Computed values

- monoclinic Si2GeO6 [No. 5]: SevenNet-0 (machine-learned potential) heat of formation -2.43 eV/atom
- orthorhombic ordered Ga0.5Al0.5 [No. 65]: optB86b-vdW heat of formation 0.06 eV/atom
- orthorhombic HfGe2SiO8 [No. 25]: MACE-MPA-0 (machine-learned potential) (remark: doubtful: it includes the strain energy of another functional's geometry) heat of formation -2.24 eV/atom
- Al3V3N8 [P-6]: DFT (r2SCAN) (remark: doubtful: it includes the strain energy of another functional's geometry) heat of formation -1.10 eV/atom
- Sn5SSeTe3 [I4mm]: PET-OMAD-S (machine-learned potential) heat of formation -0.33 eV/atom
- tetragonal Al3GaEu [No. 119]: SevenNet-l3i5 (machine-learned potential) heat of formation -0.34 eV/atom
- tetragonal Al2NiCo [No. 123]: DFT (PBE) heat of formation -0.62 eV/atom
- trigonal ordered Mg0.25Zn0.75S [No. 156]: SCAN (remark: doubtful: it includes the strain energy of another functional's geometry) heat of formation -1.14 eV/atom
- rhombohedral MoTi3ZrN5 [No. 160]: DFT (PBEsol) heat of formation -1.61 eV/atom
- orthorhombic VTiZr2Si4 [No. 25]: AM05 heat of formation -0.61 eV/atom
- orthorhombic Ni2CoW [No. 47]: SevenNet-0 (machine-learned potential) (remark: not the ground state) heat of formation -0.06 eV/atom
- monoclinic ordered Cd0.625Hg0.375Te [No. 6], Pm-ordered, unlike-pair fraction 50%: vdW-DF-cx (remark: doubtful: it includes the strain energy of another functional's geometry) heat of formation -0.23 eV/atom
- Li2TeO4 [Cmcm]: r2SCAN+D3(BJ) (remark: doubtful: it includes the strain energy of another functional's geometry) heat of formation -1.59 eV/atom
- TaVN2 [P-6]: SevenNet-0 (machine-learned potential) heat of formation -0.86 eV/atom
- hexagonal Pt6Ge2Si [No. 174]: PET-OMat-S (machine-learned potential) heat of formation -0.44 eV/atom
- orthorhombic InHfBaGe2 [No. 65]: DFT (PBE) heat of formation -0.32 eV/atom